Calculations on Pr4CoNi in Pmc21 with r2SCAN (remark: 4f moments left out) yield a magnetic moment of 0.00 μB per atom.
Calculations on RbY(SeO4)2 in P-3m1 with r2SCAN+rVV10 yield a magnetic moment of 0.00 μB per atom.
Calculations on ScAlCO in P63mc with optB86b-vdW yield a magnetic moment of 0.00 μB per atom.
With r2SCANh, we obtain for Zn2Te3O8 in C2/c a magnetic moment of 0.00 μB per atom.
With r2SCAN, we obtain for HfTi5N6 in C2/m a magnetic moment of 0.00 μB per atom.
With r2SCAN+rVV10, we obtain for Ca4SbBr5 in Cmmm a magnetic moment of 0.00 μB per atom.
Calculations on La3Zn3Ga2 in Cmcm with r2SCAN yield a magnetic moment of 0.00 μB per atom.
Calculations on Tl3AsSe3 in R3m with r2SCAN+rVV10 yield a magnetic moment of 0.00 μB per atom.
With r2SCAN+rVV10, we obtain for trigonal Se in P3121 a magnetic moment of 0.00 μB per atom.
With r2SCAN, we obtain for Zr3N2 in Immm a magnetic moment of 0.00 μB per atom.
Calculations on Zr4CuO2 in Cmcm with PBEsol yield a magnetic moment of 0.00 μB per atom.
Calculations on La6BO6N3 in Cmc21 with r2SCAN yield a magnetic moment of 0.00 μB per atom.